First-principles data

We ran PBE on ScPt4Ag4 (I4/mmm) and found that its volume is 16.8 Å³ per atom.

We ran r2SCAN on K2NaCuF6 elpasolite and found that its volume is 13.7 Å³ per atom.

When PtCu2Au7AlO2 (R3m) is calculated with r²SCAN+rVV10, the volume is 14.4 Å³ per atom.

We ran r2SCAN on DyIrSi2 (Cmcm) and found that its volume is 17.8 Å³ per atom.